Computed values

r2SCAN gives HfZn5 (space group Cmmm) a shortest Zn–Zn distance of 2.55 Å and a Hf–Zn nearest-neighbor distance of 2.78 Å.

r2SCAN gives BiCd2InO6 (space group R3) a Bi–O nearest-neighbor distance of 2.10 Å, an In–O nearest-neighbor distance of 2.13 Å and a Cd–O nearest-neighbor distance of 2.23 Å.

r2SCAN predicts that Ca3UN4 (space group P2/c) has a U–N nearest-neighbor distance of 2.16 Å and a Ca–N nearest-neighbor distance of 2.43 Å.

r2SCAN gives Ni9Ga2Te (space group P4/mmm) a Ni–Ga nearest-neighbor distance of 2.48 Å, a shortest Ni–Ni distance of 2.49 Å and a Ni–Te nearest-neighbor distance of 2.55 Å.

r²SCAN+rVV10 predicts that Cs3RhO3 (space group Cmcm) has a Rh–O nearest-neighbor distance of 1.83 Å and a Cs–O nearest-neighbor distance of 2.94 Å.

r²SCAN+U gives KPuSn2F8 (space group P-1) a Sn–F nearest-neighbor distance of 2.06 Å, a Pu–F nearest-neighbor distance of 2.22 Å and a K–F nearest-neighbor distance of 2.60 Å.

r²SCAN+rVV10 predicts that KSrCdBr5 (space group C2/c) has a Cd–Br nearest-neighbor distance of 2.59 Å, a Sr–Br nearest-neighbor distance of 2.93 Å and a K–Br nearest-neighbor distance of 3.21 Å.

r2SCAN gives La2MgAl2 (space group Cmmm) a shortest Al–Al distance of 2.68 Å, a Mg–Al nearest-neighbor distance of 3.20 Å and a La–Al nearest-neighbor distance of 3.26 Å.

r2SCAN predicts that ZrPdCu2 (space group Pmmn) has a Pd–Cu nearest-neighbor distance of 2.63 Å and a Zr–Pd nearest-neighbor distance of 2.72 Å.

r2SCAN predicts that NbRuGa (space group P63/mmc) has a Ru–Ga nearest-neighbor distance of 2.56 Å and a shortest Nb–Nb distance of 2.67 Å.

r²SCAN+rVV10 gives NaMgIn2Cl5 (space group Cmc21) a Mg–Cl nearest-neighbor distance of 2.46 Å, a Na–Cl nearest-neighbor distance of 2.65 Å and an In–Cl nearest-neighbor distance of 2.84 Å.

r²SCAN+rVV10 predicts that Rb7O2I3 (space group Cmmm) has a Rb–O nearest-neighbor distance of 2.62 Å and a Rb–I nearest-neighbor distance of 3.74 Å.

r²SCAN+rVV10 gives Rb2NaLiO2 (space group Ibam) a Li–O nearest-neighbor distance of 2.12 Å, a Na–O nearest-neighbor distance of 2.31 Å and a Rb–O nearest-neighbor distance of 2.74 Å.

r2SCAN predicts that Sr3Cu2In9 (space group Immm) has a Cu–In nearest-neighbor distance of 2.71 Å, a shortest In–In distance of 2.92 Å and a Sr–In nearest-neighbor distance of 3.47 Å.

r2SCAN predicts that K2PbNpO6 (space group Fm-3m) has a Np–O nearest-neighbor distance of 2.05 Å, a Pb–O nearest-neighbor distance of 2.17 Å and a K–O nearest-neighbor distance of 2.99 Å.

r2SCAN gives CrRh5Cu2 (space group I4/mmm) a Rh–Cu nearest-neighbor distance of 2.62 Å, a Cr–Rh nearest-neighbor distance of 2.64 Å and a shortest Rh–Rh distance of 2.64 Å.

r2SCAN predicts that Ce2MnO2S2 (space group C2/m) has a Mn–O nearest-neighbor distance of 2.01 Å, a Ce–O nearest-neighbor distance of 2.30 Å and a Mn–S nearest-neighbor distance of 2.72 Å.

r2SCAN predicts that Y3Ni2Sn7 (space group Cmmm) has a Ni–Sn nearest-neighbor distance of 2.44 Å and an Y–Sn nearest-neighbor distance of 3.20 Å.

r2SCAN gives Ba5(AsO4)2(SO4)S (space group Pm) a S–O nearest-neighbor distance of 1.48 Å, an As–O nearest-neighbor distance of 1.69 Å, a Ba–O nearest-neighbor distance of 2.66 Å and a Ba–S nearest-neighbor distance of 3.11 Å.

r²SCAN+U gives Fe3B7O13I (space group F-43c) a B–O nearest-neighbor distance of 1.43 Å, a Fe–O nearest-neighbor distance of 2.09 Å and a Fe–I nearest-neighbor distance of 3.05 Å.

r2SCAN gives Sr8Ni3N8 (space group C2/m) a Ni–N nearest-neighbor distance of 1.74 Å and a Sr–N nearest-neighbor distance of 2.54 Å.

r²SCAN+rVV10 predicts that Ge3Se2I2 (space group C2/m) has a Ge–Se nearest-neighbor distance of 2.55 Å and a Ge–I nearest-neighbor distance of 2.95 Å.

r2SCAN predicts that Ag3ClF4 (space group Cc) has an Ag–F nearest-neighbor distance of 2.10 Å and an Ag–Cl nearest-neighbor distance of 2.45 Å.

r2SCAN gives Ca2Au15In2 (space group R-3m) a shortest Au–Au distance of 2.74 Å, a shortest In–In distance of 2.87 Å and a Ca–Au nearest-neighbor distance of 3.26 Å.